DFT results

At the LAK on r²SCAN geometries level, an In atom (bonded to 5 O at 2.09 to 2.19 Å) in amorphous InGaZnO4 (cooled at 270 K/ps) (defect-free, quenched sample 7) (remark: such values missed their lab check, which had only other elements; a learned potential made the glass) shows a ¹¹⁵In C_Q of 215 MHz.